Q: What does HSE give for an iron substitutional on zirconium in monoclinic ZrO$_2$ in P2$_1$/c (charge -1, spin 5/2, about C1 symmetry, nucleus: O with 3 Zr at 2.14 to 2.30 Å and 1 Fe at 2.17 Å, 2.17 Å from the atom with the most spin)?
A: The ¹⁷O principal hyperfine coupling constant (smallest in magnitude) is -5.79 MHz, the principal component of A(¹⁷O) with the second-largest magnitude is -6.38 MHz, the largest-magnitude principal value of the ¹⁷O hyperfine tensor is -12.3 MHz and the core contribution to the ¹⁷O Fermi contact term is 1.77 MHz.

Task: estimate the HSE result for a nitrogen substitutional on oxygen in ZnO (charge 0, spin 1/2, about Cs symmetry, nucleus: O with 4 Zn at 1.98 to 1.99 Å, 3.14 Å from the atom with the most spin) (remark: its structure isn't quite that of the measured centre).
Answer: ¹⁷O principal hyperfine coupling constant (smallest in magnitude) -4.08 MHz, principal component of A(¹⁷O) with the second-largest magnitude -4.13 MHz, largest-magnitude principal value of the ¹⁷O hyperfine tensor -28.3 MHz and core contribution to the ¹⁷O Fermi contact term 6.88 MHz